## tetragonal InGaAs2 (space group P-4m2, no. 115), fixed InGaSb2 cell
PET-MAD-S 1.6 (machine-learned potential) results
lowest q = 0 optical phonon frequency ν_opt (minus sign if imaginary): 74.51 cm⁻¹

## hexagonal RbBa2PCl2 (space group P-6m2, no. 187)
DFT (PBE) results
lowest q = 0 optical phonon frequency ν_opt (minus sign if imaginary): 31.67 cm⁻¹